Simulation summary

| Crystal | Symmetry | System | Theory | Remark | B 1s core-level shift (CLS) referenced to the ideal bulk crystal [eV] | B 1s BE shift due to initial-state effects, relative to the perfect lattice [eV] | Final-state contribution to the B 1s core-level shift relative to the perfect crystal [eV] |
|---|---|---|---|---|---|---|---|
| h-boron nitride | P63/mmc | B–B defect pair (B_N–B_N), at the measured lattice, charge 0, atom: B with 4 B at 1.53 to 1.75 Å, part of the defect | r2SCAN ΔSCF | such values missed their lab check, which had only other elements | -3.28 | -2.18 | -1.10 |